[PBEsol] SiGe [C2/m], (001) surface, 6.7 Å film, hydrogen-capped: electron affinity (EA) = 3.57 eV
[r2SCAN] In₂SeS, 2D form (remark: doubtful): electron affinity (EA) = 4.45 eV
[PBE] Cd₂PCl, (112̄0)-oriented slab, thickness: approx. 9 Å, indexing: ordered cell, substitution: Sb for outermost P: electron affinity (EA) = 4.36 eV
[LDA] ScGaN2 [R-3m], (11-20) surface, 4.7 Å film: electron affinity (EA) = 4.01 eV
[SCAN] SnPtS₄, 2D form: electron affinity (EA) = 4.78 eV
[PBE+D3(BJ)] rhombohedral Sb₂Se₂Te [#160], 2D form, number of layers: 3 (remark: doubtful): electron affinity (EA) = 4.22 eV
[WC] B2 cesium chloride, (110) surface plane, 8.6 Å thick film: electron affinity (EA) = 0.93 eV
[PBEsol] monoclinic HfTiO₄ (hafnium titanate) [#12], (110) surface plane, 7.2 Å thick film: electron affinity (EA) = 3.93 eV
[PBE+D3(BJ)] InSbTe3 [R3m], sheet, 1 layer (remark: doubtful): electron affinity (EA) = 4.89 eV
[PBEsol] tetragonal InAlN₂ [#122], (110) surface plane, 5.0 Å thick film: electron affinity (EA) = 4.39 eV
[PBEsol] rhombohedral NaInSe₂ [#166], (112̄0) surface plane, 6.0 Å thick film: electron affinity (EA) = 3.75 eV
[PBE+D3] A-type lanthanum oxide, (0001) surface plane, 18.1 Å thick film: electron affinity (EA) = 1.48 eV; vs measured: La2O3 (P-3m1): electron affinity = 1.9 eV